LDA gives an ultrathin sheet of orthorhombic ordered Hf0.75Ti0.25Bi (space group Pmmn) (2-layer slab) a calculated electronic band gap of 0.00 eV.
HSE06 predicts that rhombohedral Ba3LaY3O9 (space group R3) has a formation energy of -3.31 eV/atom.